Computed values

crystal & symmetry & case & functional & remark & result \\
\hline
Cu$_6$P$_3$As & R-3m, No. 166 & - & PET-OMat-S (machine-learned potential) & - & elastic constant C44 21.49 GPa \\
HfSSe & P3m1 & -1.5% uniaxial strain along [0001] & PBE+D3(BJ) & - & computed band gap 0.56 eV \\
AlNiIrCo & Pmmm, No. 47 & - & DFT (PBEsol) & - & density of states within about 0.2 eV of the Fermi level 1.219 states/eV per atom; mean Fermi velocity 2.538 10⁵ m/s; spin polarisation near the Fermi level -26.43 %; largest spin moment on one atom 1.052 μB; Drude plasma energy (mean over directions) 4.861 eV; resistivity times mean free path, ρλ (mean over directions) 6.957 10⁻¹⁶ Ω m² \\
SnSb$_2$Se$_2$Te$_2$ & - & two-dimensional crystal, uniaxially strained by +1.6% along a shortest lattice vector & DFT (r2SCAN) & - & energy relative to the unstrained cell 1.329 meV/atom; uniaxial stress, positive in tension 1.246 N/m \\
LiNbO3-type nickel(II) titanate & - & (0001) plane strained biaxially by +2%, remaining dimensions unchanged & PET-OMat-S (machine-learned potential) & - & energy relative to the unstrained cell 10.59 meV/atom; mean in-plane stress, positive in tension 7.735 GPa \\
ZrMg$_2$SiO$_6$ & R3, No. 146 & - & DFT (r2SCAN) & - & computed band gap 5.32 eV \\
ZrGe$_2$SiO$_8$ & C2, No. 5 & - & DFT (PBE) & - & electron effective mass 0.70 electron masses \\
BiSbTe$_3$ & - & two-dimensional crystal, under an in-plane biaxial strain of +6% & DFT (LDA) & - & lowest optical phonon at the zone centre (negative if imaginary) 43.59 cm⁻¹ \\
zirconium(IV) chloride (ZrCl$_4$) & P2/c, No. 13 & (010) plane strained biaxially by +1.5%, remaining dimensions unchanged & PBE+D3(BJ) & - & energy relative to the unstrained cell 0.643 meV/atom; mean in-plane stress, positive in tension 0.424 GPa \\
W3VS4Te4 & Pm & - & vdW-DF-C09 & - & density of states within about 0.4 eV of the Fermi level 0.377 states/eV per atom \\
Mn$_2$ZnSe$_4$ & Fd-3m, No. 227 & +1% [001] uniaxial strain & SevenNet-l3i5 (machine-learned potential) & - & volume 21.9 Å³ per atom \\
WGeO4 & Pnna & +1% biaxial strain in the (010) plane, other dimensions held & DFT (PBE) & doubtful & hole mass (harmonic mean over directions) 3.104 m_e \\
GaIn$_3$Se$_4$ & P3m1, No. 156 & biaxial ε$_∥$ = +1%, (0001) plane & rev-vdW-DF2 & - & volume 29.1 Å³ per atom \\
NaH & Fm-3m & -1.5% biaxial strain in the (001) plane & DFT (PBEsol) & - & energy relative to the unstrained cell 1.167 meV/atom; mean in-plane stress, positive in tension -0.886 GPa \\
L12 FeNi3 & Pm-3m & +1.5% uniaxial strain along [111], other dimensions held & MACE-MPA-0 (machine-learned potential) & - & energy relative to the unstrained cell 2.909 meV/atom; uniaxial stress, positive in tension 5.466 GPa \\
Al$_3$In$_2$P$_2$As$_3$ & R3m, No. 160 & at a pressure of 4 GPa & GFN1-xTB (tight binding) & without LO-TO splitting & highest zone-center phonon 458 cm⁻¹ \\